Simulation summary

Li1 O6 Sb1 Ti2 in #146 by MACE-MPA-0 (machine-learned potential) -> heat of formation -2.57 eV per atom
Ce4 Fe2 Ir1 Ru1 Si4 in #121 by DFT-PBEsol -> heat of formation -0.70 eV per atom
ordered In0.5Al0.5GaO3 in #146 by DFT-PBE -> heat of formation -2.00 eV per atom
C5 Si3 Ta3 in #8 by DFT-PBEsol -> heat of formation 0.06 eV per atom
As1 Br1 Cr1 in #156, sheet, 1 layer by MACE-MPA-0 (machine-learned potential) (remark: doubtful: it includes the strain energy of another functional's geometry) -> heat of formation -0.19 eV per atom
ordered Sn0.5Ge0.5Se in #26, sheet, 1 layer by rVV10 -> heat of formation -0.20 eV per atom
Cs2 H6 Mn1 in #225 by DFT-PBEsol -> heat of formation -0.14 eV per atom
ordered Ga0.2Al0.8N in #44 by MACE-MPA-0 (machine-learned potential) -> heat of formation -1.27 eV per atom
BiSbSeTe2 in R3m by DFT (LDA) (remark: doubtful: it includes the strain energy of another functional's geometry) -> heat of formation -0.20 eV per atom
ordered Na0.25Li0.75C in #25 by MACE-MPA-0+D3(BJ) (machine-learned potential) -> heat of formation 0.06 eV per atom
Cd1 Pt1 Sc2 Zn2 in #38 by PBE+rVV10L (remark: doubtful: it includes the strain energy of another functional's geometry) -> heat of formation -0.51 eV per atom
Mg3ZnS4 in P4/mmm by DFT (LDA) -> heat of formation -1.35 eV per atom
cubic Na3Bi by r2SCAN+rVV10 (remark: doubtful: it includes the strain energy of another functional's geometry) -> heat of formation -0.49 eV per atom; vs lab value: Na3Bi (hexagonal, P63/mmc): formation enthalpy -45.5 kcal/mol (298 K)
Cd2PI in R3m by PET-MAD-S 1.6 (machine-learned potential) -> heat of formation -0.39 eV per atom
Hg1 S1 Se3 Sn1 Zn1 in #1 by PET-OMAD-S (machine-learned potential) -> heat of formation -0.39 eV per atom
Al1 Na1 Si1 in #129 by RPBE+D3 (remark: doubtful: it includes the strain energy of another functional's geometry) -> heat of formation -0.12 eV per atom